First-principles data

Ni2InTe in Pbcm by PET-OMat-S (machine-learned potential) -> arithmetic mean of the Voigt and Reuss shear moduli 39.05 GPa, Young's modulus E in the Hill approximation 103.1 GPa, Poisson's ratio ν_H in the Hill approximation 0.320, longitudinal acoustic velocity (polycrystalline average) 4.202 km/s, aggregate shear-wave velocity V_S 2.160 km/s, Debye temperature from elastic wave velocities 275.6 K
Ba6Zn6Ge3SnSi2 in P-62m by BLYP -> density of states N(E) averaged over approximately E_F ± 0.4 eV 0.314 states/eV per atom
Pd2Pt2Ca2P3 in I-4m2, neutral Ca_Pt center, 36-atom cell by HSE06 -> density of states N(E) averaged over approximately E_F ± 0.4 eV 0.250 states/eV per atom
Zr4Mg3 in I4/mmm, (001) facet, 16.9 Å film by r2SCAN -> work function φ 3.35 eV
PdCr2V in Ama2 by PBEsol -> spin polarisation in the vicinity of the Fermi level -0.01 %, energy relative to the composition-weighted average of Cr3Pd and V3Pd in their Pm-3n forms -6.640 meV per atom
InB3N4 in P3m1, neutral V_B center (site 2 of 3), 32-atom cell by r2SCAN -> average outward displacement of the defect's nearest neighbors 0.167 angstrom, maximum host-atom displacement 0.176 angstrom
NbNiGe in I4/mmm, (001) surface, 6.4 Å film by PBEsol -> density of states N(E) averaged over approximately E_F ± 0.2 eV 0.643 states/eV per atom
Al3NiRhPt in I4/mmm by r2SCAN -> formation energy -0.94 eV/atom